Calculated properties

crystal, system, functional, remark, result
amorphous SiO2 with 4.1 OH per nm², "reaction O-H* + MoOCl4 → O-MoOCl3* + HCl at a full inhibitor layer of bis(dimethylamino)dimethylsilane (bound by SiMe2(NMe2)2 + H* → SiC4H12N* + C2H7N; 2.1 per nm²), 1.45 nm² cell, gas at 10 Pa", transition-state theory on rev-vdW-DF2//r2SCAN+rVV10, "not checked against measurements; one patch of a glass that a learned potential made; the adsorbed precursor is ionized, so this holds only at about one per cell; the slab has a lower form; with estimated vibrations", Arrhenius activation energy of the reaction from the adsorbed state (400 °C) 1.23 eV; log10 of the rate constant of the reaction from the adsorbed state in s⁻¹ (400 °C) 2.6
clean Mo(110) surface, "reaction SiMe3(OMe) → C4H11OSi* + H* (by C-H scission; SiMe3(OMe) = methoxytrimethylsilane), supercell area of 1.12 nm²", r2SCAN+rVV10, -, Bader charge of the reacting Mo atom at the transition state 0.18 e; Bader charge of the reacting C atom at the transition state 0.24 e; Bader charge of the reacting H atom at the transition state -0.14 e
gas-phase dissociative electron attachment e⁻ + InMeI → InI⁻ + CH3, -, PBE0-D3(BJ)//ωB97X-D3(BJ), not checked against measurements, thermochemical threshold energy at 0 K -0.03 eV
the transition state of the gas-phase reaction CoCp(CO)2 + C6H5OH → Co(OC6H5)(CO)2 + CpH, "triplet path; second reactant: a molecular model of a phenolic hydroxyl; surface modeled: an oxidised carbon mask, or a resist", ωB97X-D3(BJ), -, magnitude of the imaginary frequency 911 cm-1; total Hirshfeld charge on the first reactant's atoms 0.19 e; net spin population on the first reactant's atoms 1.96